| Formula | Symmetry | System | Method | Result |
|---|---|---|---|---|
| GST124 | - | atomically thin sheet, +0.5% uniaxial strain in its plane, at right angles to a shortest lattice vector | PET-OMAD-S (machine-learned potential) | E(ε) − E(0) 0.088 meV atom⁻¹; σ_2D (uniaxial, tensile positive) 0.263 N/m |
| MgZn7O8 | P3m1 | - | GGA-PBEsol | harmonic mean of the directional hole effective masses 0.564 m_e |
| LuCoGa5 | P4/mmm | -2% uniaxial strain along [001] | DFT-LDA | average volume per atom 15.4 Å^3/atom |
| CaF2 | Pnma | at 2.5 GPa | PET-OMat-S (machine-learned potential) | enthalpy relative to the fluorite phase 34.97 meV atom⁻¹ |